| compound | space group | system | method | remark | result |
|---|---|---|---|---|---|
| ordered Sr<sub>0.5</sub>Ca<sub>0.5</sub>CAs<sub>2</sub> | No. 47 | - | DFT-PBEsol | - | density of electronic states g(E) within roughly 0.4 eV on either side of the Fermi level 0.219 states/eV per atom |
| NbWS<sub>2</sub>Se<sub>2</sub> | No. 187 | - | PBE+D3(BJ) | - | density of electronic states g(E) within roughly 0.4 eV on either side of the Fermi level 0.396 states/eV per atom |
| CSi<sub>3</sub> | No. 115 | P<sub>Si</sub> defect (next to 2 C), substituted fraction x = 1/24 | DFT-PBEsol | - | density of electronic states g(E) within roughly 0.4 eV on either side of the Fermi level 0.141 states/eV per atom |
| Fe<sub>2</sub>Co<sub>3</sub>PtNi<sub>2</sub> | No. 47 | Mn<sub>Fe</sub> defect (next to 4 Co, 4 Ni and 4 Pt), 25% Mn substitution | DFT-r2SCAN | - | density of electronic states g(E) within roughly 0.4 eV on either side of the Fermi level 0.686 states/eV per atom; spin polarisation of the electronic states near the Fermi level -55.28 %; cell spin magnetic moment 26.42 μB; maximum local spin moment 3.549 μB |
| SrPd<sub>2</sub>Ge<sub>2</sub> | No. 139 | As<sub>Ge</sub> defect, 10% As substitution | DFT-PBEsol | - | density of electronic states g(E) within roughly 0.4 eV on either side of the Fermi level 0.536 states/eV per atom |
| CuRh2Se4 | I41/amd | - | DFT-PBEsol | doubtful | density of electronic states g(E) within roughly 0.4 eV on either side of the Fermi level 0.439 states/eV per atom |
| W2TiMoO8 | Cm | - | DFT-r2SCAN | - | density of electronic states g(E) within roughly 0.4 eV on either side of the Fermi level 0.281 states/eV per atom |
| Li<sub>3</sub>Al<sub>2</sub> | No. 166 | - | DFT (LDA) | - | density of electronic states g(E) within roughly 0.4 eV on either side of the Fermi level 0.193 states/eV per atom |